Calculated properties

When electrons in the conduction band of AlInCa2S5 in Cmc21 is calculated with HSE06 + SOC, the S at carrier concentration 1e+18 cm⁻³ and T = 900 K is -690 uV/K, the S at carrier concentration 1e+19 cm⁻³ and T = 900 K is -492 uV/K, the S at carrier concentration 1e+20 cm⁻³ and T = 900 K is -295 uV/K and the S at carrier concentration 1e+21 cm⁻³ and T = 900 K is -116 uV/K.
We ran r2SCAN+rVV10 and r2SCAN on Cd2MgSe3 in Imm2 and found that its largest longitudinal component of the piezoelectric stress tensor in any direction is 0.27 C/m², its largest longitudinal piezoelectric charge coefficient is 5.9 pC/N, its highest shear-mode piezoelectric charge coefficient is 10.4 pC/N, its magnitude of the hydrostatic piezoelectric coefficient d_h is 0.1 pC/N, its maximum longitudinal piezoelectric voltage coefficient is 76.8 mV m/N and its max. thickness-mode k² is 1.1 %.
We ran r2SCAN meta-GGA on cuspidine-type Ga2Gd4O9 (600 K) and found that its a-axis lattice thermal conductivity of a single 100 nm grain is 1.5 W m⁻¹ K⁻¹, its lattice thermal conductivity along the b axis within a single 100 nm grain is 1.2 W m⁻¹ K⁻¹ and its intragrain lattice thermal conductivity along c for a grain size of 100 nm is 1.2 W m⁻¹ K⁻¹.
We ran r2SCAN meta-GGA on the Fe 2p XPS peak of AlFeCo2 in P4/mmm (reference: LaFePO, in space group 129) and found that its binding energy E_B (E_F = 0) is 707.91 eV, its XPS chemical shift is 1.11 eV, its initial-state BE shift is 0.66 eV and its screening contribution to ΔE_B is 0.45 eV.